Computed values

crystal, symmetry, system, functional, remark, result
"hydroxylated monoclinic ZrO2(-111), with 4.5 bridging OH per nm²", -, "N atom (bonded to 2 C and Si) of intact adsorbed SiH(NMe2)3, coverage 0.75 per nm²", r2SCAN+rVV10, a bond of the surface opens, bond length N-C 1.45 Å; bond length N-Si 1.72 Å; height above the adsorbate-free surface's top heavy atom 3.5 Å
bare Si(100) p(2×2) surface with tilted dimers, -, "N atom (in C2H6N; bonded to 2 C, and to Si of the surface) of the adsorbed product of the step Ti(NMe2)4 → Ti(NMe2)3* + NMe2*, coverage 0.85 per nm²", r2SCAN+rVV10, the product may have lower forms, bond length N-C 1.45 Å; bond length N-Si (to the surface) 1.74 Å; height above the adsorbate-free surface's top heavy atom 1.4 Å
amorphous InGaZnO4 with a surface OH density of 6.9 nm⁻², -, "N atom (in C4H13N2OTi; bonded to 2 C and Ti, and to Ga of the surface) of the adsorbed product of the step O-Ti(NMe2)3* + H2O → O-Ti(NMe2)2(OH)* + HNMe2 (earlier: Ti(NMe2)4 binds at O-H and loses NMe2 as HNMe2), coverage 0.86 per nm²", r2SCAN+rVV10, "one small patch, and a learned potential made the glass; the surface is metastable, as it has a lower form; the product may have lower forms", bond length N-C 1.47 Å; bond length N-Ti 2.19 Å; bond length N-Ga (to the surface) 1.95 Å; height above the adsorbate-free surface's top heavy atom 0.7 Å
clean W(110), -, "N atom (bonded to 2 C and Ta; one of 2 alike) of intact adsorbed Ta(NMe2)5, coverage 0.88 per nm²", r2SCAN+rVV10, "partly dissociated, with a bond stretched by over 18%; at best metastable, as a reacted form is lower", bond length N-C 1.45 Å; bond length N-Ta 2.05 Å; height above the adsorbate-free surface's top heavy atom 4.5 Å
bare MgO(100), -, "N atom (bonded to 2 C and W, and to Mg of the surface; one of 2 alike) of intact adsorbed W(NtBu)2(NMe2)2, coverage 0.57 per nm²", r2SCAN+rVV10, -, bond length N-C 1.46 Å; bond length N-W 2.13 Å; bond length N-Mg (to the surface) 2.18 Å; height above the adsorbate-free surface's top heavy atom 2.3 Å
O(2×1)/Mo(110) with threefold-hollow adsorption at θ_O = 0.5, -, "N atom (in C9H24N3Zr; bonded to 2 C and Zr; one of 2 alike) of reacted Zr(NEtMe)4 (split into C9H24N3Zr (on Mo and O) and C3H8N (on Mo)), coverage 0.55 per nm²", r2SCAN+rVV10, other products may be lower, bond length N-C 1.46 Å; bond length N-Zr 2.07 Å; height above the adsorbate-free surface's top heavy atom 2.4 Å
bixbyite (Ia-3) In2O3 with a hydroxylated (111) face carrying bridging OH at an areal density of 3.4 nm⁻², -, "N atom (in C8H24N4Ta; bonded to 2 C and Ta) of the adsorbed product of the step O-H* + Ta(NMe2)5 → O-Ta(NMe2)4* + HNMe2, coverage 0.56 per nm²", r2SCAN+rVV10, the product may have lower forms, bond length N-C 1.45 Å; bond length N-Ta 1.97 Å; height above the adsorbate-free surface's top heavy atom 3.1 Å
clean Ta(110), -, "N atom (in C6H18HfN3; bonded to 2 C and Hf, and to Ta of the surface; one of 2 alike) of the adsorbed product of the step Hf(NMe2)4 → Hf(NMe2)3* + NMe2*, coverage 0.81 per nm²", r2SCAN+rVV10, the product may have lower forms, bond length N-C 1.48 Å; bond length N-Hf 2.16 Å; bond length N-Ta (to the surface) 2.30 Å; height above the adsorbate-free surface's top heavy atom 2.6 Å
clean Pt(111), -, "N atom (in C2H6N; bonded to 2 C, and to 2 Pt of the surface) of the adsorbed product of the step Ti(NMe2)4 → Ti(NMe2)3* + NMe2*, coverage 0.94 per nm²", r2SCAN+rVV10, the program warned about the relaxation's electronic state; the product may have lower forms, bond length N-C 1.47 Å; shortest bond length N-Pt (to the surface) 2.09 Å; longest bond length N-Pt (to the surface) 2.18 Å; height above the adsorbate-free surface's top heavy atom 1.8 Å
fluorinated (001)-oriented m-HfO2 slab with 7.6 bridge-bonded F atoms per nm², -, "N atom (bonded to 2 C and Hf) of intact adsorbed HfCp(NMe2)3, coverage 0.95 per nm²", r2SCAN+rVV10, "one of several forms of this termination; the surface is metastable, as it has a lower form", bond length N-C 1.46 Å; bond length N-Hf 2.07 Å; height above the adsorbate-free surface's top heavy atom 3.2 Å
4H-SiC, P63mc, "titanium incorporated on the silicon sublattice adjacent to an interstitial nitrogen atom, 4H polytype, charge 0, Cs symmetry", PBEsol at r2SCAN's lattice, -, bond length N-C (at the defect) 1.347 Å
alpha-Al2O3, R-3c, "C on O's site next to N on O's site, charge 0, C1 symmetry", r²SCAN, -, bond length N-C (at the defect) 1.565 Å; net spin moment 1 μB